First-principles data

According to r2SCAN+rVV10, Ga₂SbAs (I4̄2d, No. 122) has a density of 5.51 g/cc, a signed distance to the hull of all other phases (positive above) of 17 meV atom⁻¹ and a cohesive energy Ec of 3.29 eV/atom. According to r2SCAN, LaCu2In (Fm-3m) has a density of 7.86 g/cc, a signed distance to the hull of all other phases (positive above) of 68 meV atom⁻¹, a cohesive energy Ec of 3.82 eV/atom and a D(EF) of 0.35 per eV per atom. According to r2SCAN+U, LiGaTiO₄ (Imma, No. 74) has a density of 4.33 g/cc. At the r2SCAN+rVV10 level, Pd₄Se (P4̄2₁c, No. 114) shows a density of 10.76 g/cc, a signed distance to the hull of all other phases (positive above) of -11 meV atom⁻¹, a cohesive energy Ec of 4.28 eV/atom and a D(EF) of 0.44 per eV per atom. In the lab, it shows a density of 10.74 g/cm³ (pycnometry).